Computed values

Compound  System  Method  Remark  Result
gas-phase oxidative addition TaHCp2 + SiH4 → TaH2(SiH3)Cp2  -  ωB97M-V//ωB97X-D3(BJ)  this method missed its lab check on transition metals' reaction enthalpies; strong spin-orbit coupling is left out  enthalpy change from reactants to products at 298 K -143.0 kJ mol⁻¹; Gibbs free energy of reaction at 100 °C and 1 bar -81.7 kJ mol⁻¹; Gibbs free energy of reaction at 200 °C and 1 bar -64.8 kJ mol⁻¹; Gibbs free energy of reaction at 300 °C and 1 bar -48.0 kJ mol⁻¹; Gibbs free energy of reaction at 400 °C and 1 bar -31.3 kJ mol⁻¹
protonolysis reaction WH₂Br₃(g) + H₂(g) → WH₃Br₂(g) + HBr(g)  -  CCSD(T)//ωB97X-D3(BJ)  the same calculation in ωB97M-V missed its lab check on transition metals' reaction enthalpies; strong spin-orbit coupling is left out  enthalpy change from reactants to products at 298 K 106.6 kJ mol⁻¹
gas-phase abstraction by atomic O from Co(tmeda)Cl₂, giving Co(CH₃N(CH₂)CH₂CH₂N(CH₃)CH₃)Cl₂ and OH  tmeda: tetramethylethylenediamine  ωB97M-V//ωB97X-D3(BJ)  this method missed its lab check on transition metals' reaction enthalpies; spin-contaminated  enthalpy change from reactants to products at 298 K -64.9 kJ mol⁻¹; Gibbs free energy of reaction at 100 °C and 1 bar -71.1 kJ mol⁻¹; Gibbs free energy of reaction at 200 °C and 1 bar -73.0 kJ mol⁻¹; Gibbs free energy of reaction at 300 °C and 1 bar -75.1 kJ mol⁻¹; Gibbs free energy of reaction at 400 °C and 1 bar -77.1 kJ mol⁻¹
gas-phase protolysis Co(acac)2 + CH3CH(CH3)OH → Co(CH3CH(CH3)O)(acac) + Hacac  Hacac: acetylacetone (enol), acac: acetylacetonate  PW6B95-D3(BJ)//ωB97X-D3(BJ)  the same calculation in ωB97M-V missed its lab check on transition metals' reaction enthalpies  enthalpy change from reactants to products at 298 K 117.2 kJ mol⁻¹